Computed values

transition-state theory on ωB97M-V//r2SCAN+rVV10 run on amorphous HfO2 with 6.7 OH per 100 Å² of surface, HfCl4 adsorbed on a full inhibitor layer of butyltrihydroxysilane (bound by Si(nBu)(OH)3 + OH* → SiC4H11O3* + H2O; 4.2 per nm²), less one molecule per cell,, supercell area of 1.19 nm² (remark: not checked against measurements; one patch of a glass that a learned potential made; the reference layer relaxed to a lower form; with estimated vibrations) finished: Arrhenius activation energy of molecular desorption (250 °C) = 1.78 eV, log10 of the rate constant of molecular desorption in s⁻¹ (150 °C) = -3.9, log10 of the rate constant of molecular desorption in s⁻¹ (250 °C) = 0.1, log10 of the rate constant of molecular desorption in s⁻¹ (350 °C) = 2.9